| Compound | System | Method | Remark | Result |
|---|---|---|---|---|
| Br in place of one Ru atom 4.2 Å below the Al/Ru-terminated RuAl(110) surface | - | rev-vdW-DF2 | this method missed its lab check on pure metals | substitutional formation energy E_f (μ_Br from gaseous HBr minus 1/2 H2, μ_Ru from bulk solid Ru) 3.36 eV |
| ferromagnetic Ni(111) with one Ni atom at a depth of 4.0 Å replaced by Ta | - | r²SCAN+rVV10 on rescaled rev-vdW-DF2 geometries | the same calculation in rev-vdW-DF2 missed its lab check on pure metals | substitution energy of Ta for Ni relative to solid Ta and ferromagnetic bulk Ni -0.51 eV |
| P in place of one Ti atom 2.2 Å below the TiN(100) surface | - | BEEF-vdW on rescaled rev-vdW-DF2 geometries | the same calculation in rev-vdW-DF2 missed its lab check on pure metals | P-on-Ti defect formation energy E_f (chemical potentials: gas-phase PH3 − 3/2 H2 for P, elemental solid for Ti) 5.60 eV; seg. energy (ref. like site at depth 4.2 Å, negative favors this site) -0.01 eV |
| Zn substituting for one Si atom 5.1 Å below the Si-terminated (021) surface of TiSi2 in the C49 structure | axis setting a < c < b | rev-vdW-DF2 | this method missed its lab check on pure metals; the real surface would probably be partly covered by its own adatoms | substitutional formation energy E_form (Zn supplied by solid zinc, Si removed to solid silicon) 0.53 eV |